compound  symmetry  case  method  surface energy [J/m2]
MoTc2B  Cmcm  (023) surface  DFT (r2SCAN)  3.27
SrLaNiCu2  Cmcm  (010) surface, no spin  DFT (r2SCAN)  0.70